According to DFT-LDA, PtCuSb₂ [P3̄m1, No. 164] (same cell size and shape as NiCuSb₂) has a mean density of states in a window of roughly ±0.2 eV centred on EF of 0.334 states/eV per atom.
According to WC, HfRuCoAl [F-43m] (on the lattice of HfRuIrAl) has a mean density of states in a window of roughly ±0.2 eV centred on EF of 0.124 states/eV per atom and a maximum spin magnetic moment on a single atom of 0.000 μB.
According to DFT (PBEsol), SrCu₂ [Fd3̄m, No. 227] (same cell size and shape as SrPt₂) has a mean density of states in a window of roughly ±0.2 eV centred on EF of 0.665 states/eV per atom.
At the DFT-LDA level, W₂Nb₂Si₃Ge [Pm, No. 6] shows a mean density of states in a window of roughly ±0.2 eV centred on EF of 0.484 states/eV per atom.
According to TM, CdAl₃N [Pm3̄m, No. 221] (same cell size and shape as CdSc₃N) has a mean density of states in a window of roughly ±0.2 eV centred on EF of 0.531 states/eV per atom.
According to r2SCAN meta-GGA, Cu3Pt [Pmm2] has a mean density of states in a window of roughly ±0.2 eV centred on EF of 0.304 states/eV per atom, a Fermi velocity averaged over the Fermi surface of 6.917 10⁵ m/s, a direction-averaged ωp of 6.130 eV and a mean ρ0 × λ over crystal directions of 10.56 10⁻¹⁶ Ω m².
At the r2SCAN+SOC level, YZrP₂ [R3̄m, No. 166] shows a mean density of states in a window of roughly ±0.2 eV centred on EF of 0.378 states/eV per atom and a Fermi velocity averaged over the Fermi surface of 6.393 10⁵ m/s.
According to r2SCAN meta-GGA, Cu₂SnGaP₄ [I4̄, No. 82] (same cell size and shape as Cu₂SnSiP₄) has a mean density of states in a window of roughly ±0.2 eV centred on EF of 0.449 states/eV per atom.
According to DFT (PBEsol), Hg₂Al [P2₁/m, No. 11] has a mean density of states in a window of roughly ±0.2 eV centred on EF of 0.360 states/eV per atom.
According to r2SCAN+rVV10, MnFeSe₂ [P4̄m2, No. 115] has a mean density of states in a window of roughly ±0.2 eV centred on EF of 0.493 states/eV per atom, a Fermi velocity averaged over the Fermi surface of 3.507 10⁵ m/s, a spin polarisation of the electronic states near the Fermi level of 0.07 % and a maximum spin magnetic moment on a single atom of 2.872 μB.
At the r2SCAN meta-GGA level, V₈Rh [I4/mmm, No. 139] shows a mean density of states in a window of roughly ±0.2 eV centred on EF of 1.116 states/eV per atom.
At the HISS+SOC level, Ti₅Pd [P4/mmm, No. 123] shows a mean density of states in a window of roughly ±0.2 eV centred on EF of 0.609 states/eV per atom.
At the DFT (PBEsol) level, Ag₂Cu [P6₃/mmc, No. 194] shows a mean density of states in a window of roughly ±0.2 eV centred on EF of 0.276 states/eV per atom, a direction-averaged ωp of 8.700 eV, a basal-plane Drude plasma energy ħω_p of 8.725 eV, an intraband plasma frequency ωp (E ∥ c) of 8.648 eV, a mean ρ0 × λ over crystal directions of 8.158 10⁻¹⁶ Ω m² and a basal-plane ρλ of 8.018 10⁻¹⁶ Ω m².
According to DFT (PBEsol), Ti₂NbV₂Fe [C2/m, No. 12] ((100) in-plane biaxial strain of -3%) (remark: doubtful: the average over energy may be far from the value at the Fermi level itself, and can even change the other way) has a mean density of states in a window of roughly ±0.2 eV centred on EF of 0.849 states/eV per atom.
According to r2SCAN meta-GGA, Rh2CuGa [Fm-3m] has a mean density of states in a window of roughly ±0.2 eV centred on EF of 0.887 states/eV per atom, a Fermi velocity averaged over the Fermi surface of 3.899 10⁵ m/s, an isotropic shear modulus μ (Hill approximation) of 83.63 GPa, a Young's modulus (Voigt–Reuss–Hill average) of 222.0 GPa, a C11 of 279.7 GPa and a C12 of 181.9 GPa.
According to DFT (PBEsol), ZnAgCu [I4mm, No. 107] has a mean density of states in a window of roughly ±0.2 eV centred on EF of 0.255 states/eV per atom, an isotropic shear modulus μ (Hill approximation) of 34.62 GPa, a Young's modulus (Voigt–Reuss–Hill average) of 95.39 GPa, a direction-averaged ωp of 8.815 eV, a basal-plane Drude plasma energy ħω_p of 9.154 eV and an intraband plasma frequency ωp (E ∥ c) of 8.095 eV.